- regular Si-N bond near the nitridated SiO2/4H-SiC interface on either polar face of 4H-SiC, 0.3 Å into the amorphous SiO2 from interface 1, the Si face, (0001), of 4H-SiC against nitrided SiO2, total charge 0, reaction: Si-N + NH3 → Si-NH2 + H-N: RPBE (remark: one path at one site in one model; not checked against measurements) formation energy of the initial state from the neutral site and gas-phase NH3 1.16 eV, ΔEFS vs. neutral site + NH3(g) 3.08 eV
- regular silicon–oxygen bond near the interface of HfO2/SiO2 on Si0.75Ge0.25(001) strained to silicon, 0.5 Å into the amorphous SiO2 from interface 1, the upper (001) face of Si0.75Ge0.25 against SiO2, total charge 0, reaction: Si-O + NH3 → Si-NH2 + H-O: HSE (remark: one path at one site in one model; the molecule starts bonded to another atom; may include a change elsewhere in the stack; not checked against measurements) formation energy of the initial state from the neutral site and gas-phase NH3 -1.70 eV
- V_O near the SiO2/Si0.75Ge0.25(001) interface, Si0.75Ge0.25 strained to Si, 2.0 Å into the amorphous SiO2 from interface 1, total charge 0, reaction: Si-Si + NH3 → Si-NH2 + H-Si: HISS (remark: one path at one site in one model; an end point may not be fully relaxed; not checked against measurements) formation energy of the initial state from the neutral site and gas-phase NH3 0.10 eV
- O vacancy adjacent to the Si(001)/SiO2 interface in model 3, 0.9 Å into the Si from interface 1, total charge 0, reaction: among the atoms of Si-Si + NH3, a step that breaks N-H and forms Si-H: RPBE (remark: one path at one site in one model; not checked against measurements) formation energy of the initial state from the neutral site and gas-phase NH3 0.45 eV, ΔEFS vs. neutral site + NH3(g) 0.39 eV